Simulation summary

Q: What does r2SCAN ΔSCF on r2SCAN+rVV10 geometries give for a Hf atom (bonded to 4 Cl, and to Si of the surface) of intact adsorbed HfCl4 on adsorbate-free Si(111) (2×2) surface with adatoms and rest atoms (coverage 0.65 per nm²) (remark: not checked against measurements; the real surface's full reconstruction is left out; partly dissociated, with a bond stretched by over 18%; at best metastable, as a reacted form is lower; less sure for a transition metal in a compound)?
A: The initial-state part of the Hf 4f7/2 shift (relative to Hf bonded to 4 Cl in gaseous HfCl4) is -0.27 eV.